Calculated properties

According to PBEsol, an intermetallic CoNi(100) slab (Pnma, No. 62) (8.5 Å film) has a magnetic moment per atom of 1.2 μB/atom. According to r2SCAN, the (100) surface of Sc4FeCo3 (I4/mmm) (4.3 Å film) has a magnetic moment per atom of 0.3 μB/atom. At the PBEsol+SOC level, an intermetallic Nb4Mo3Cr(110) slab (P4/mmm, No. 123) (4.5 Å film) shows a magnetic moment per atom of 0.2 μB/atom. At the HISS level, an intermetallic MnNi3(0001) slab (P6_3/mmc, No. 194) (6.1 Å film) shows a magnetic moment per atom of 1.6 μB/atom. At the LAK level, intermetallic RuPtCoAl3 (P4mm, No. 99) shows a magnetic moment per atom of 0.1 μB/atom. According to HSE06, samarium ruthenium germanide (SmRuGe) (P4/nmm, No. 129) has a magnetic moment per atom of 2.0 μB/atom. At the HSE06 level, an intermetallic Sc5RhIn4(110) slab (P4/mmm, No. 123) (8.9 Å film) (remark: doubtful) shows a magnetic moment per atom of 0.0 μB/atom. At the r2SCAN level, a (110)-oriented surface of iron aluminum boride (Fe3Al2B2) (Cmmm, No. 65) (5.7 Å film) shows a magnetic moment per atom of 0.8 μB/atom. According to PBEsol, a thin film exposing the (001) face of Ti4CSb2 (about 14 Å thick (on the ordered crystal's own axes), with V for the outermost Ti) has a magnetic moment per atom of 0.3 μB/atom. At the r2SCAN level, an intermetallic Pd4Ni(101) slab (I4/mmm, No. 139) (8.1 Å film) (remark: doubtful: two programs disagree under PBEsol) shows a magnetic moment per atom of 0.5 μB/atom. According to HSE06+SOC, CeCuOS (P4/nmm, No. 129) has a magnetic moment per atom of 0.2 μB/atom. At the PBEsol level, a thin film exposing the (001) face of intermetallic Mn2Zn5 (about 10 Å thick ({11-23} on the underlying hexagonal axes)) (remark: not the ground state) shows a magnetic moment per atom of 0.9 μB/atom. According to PBEsol, the (100) surface of Mo2CoNi (I4/mmm) (7.4 Å film) has a magnetic moment per atom of 0.1 μB/atom. According to HSE06, erbium silver telluride (ErAgTe2) (P-42_1m, No. 113) has a magnetic moment per atom of 0.8 μB/atom. At the r2SCAN level, the (001) surface of Fe2Pd6Au (Fmmm) (11.7 Å film) shows a magnetic moment per atom of 1.0 μB/atom. At the r2SCAN level, an intermetallic WMnFeAl(110) slab (F-43m, No. 216) (4.1 Å film) shows a magnetic moment per atom of 1.0 μB/atom. According to PBEsol+SOC, intermetallic Co2Pt3Ni (P-3m1, No. 164) has a magnetic moment per atom of 0.9 μB/atom. At the PBEsol level, Hf2VTa6C6 (Immm) shows a magnetic moment per atom of 0.0 μB/atom. According to rVV10, a 2D slab of vanadium palladium telluride (VPdTe4) (Cm, No. 8) (2 layers) has a magnetic moment per atom of 0.1 μB/atom. At the vdW-DF-cx level, an intermetallic Co2Pt2NiAl(010) slab (C2/m, No. 12) (3.7 Å film) shows a magnetic moment per atom of 0.7 μB/atom. At the MVS level, an intermetallic Cr3Al4(100) slab (I4/mmm, No. 139) (6.0 Å film) (remark: doubtful: the cells may be in different spin or electronic states, so their differences needn't come from the stated change) shows a magnetic moment per atom of 0.5 μB/atom. According to r2SCAN, scandium iron carbide (Sc3FeC4) (Immm, No. 71) has a magnetic moment per atom of 0.2 μB/atom. According to HSE06, calcium iron oxide (CaFe3O4) (Pm-3m, No. 221) has a magnetic moment per atom of 1.5 μB/atom. At the HISS level, a Eu2O2S(11-20) slab (P-3m1, No. 164) (5.8 Å film) shows a magnetic moment per atom of 2.4 μB/atom.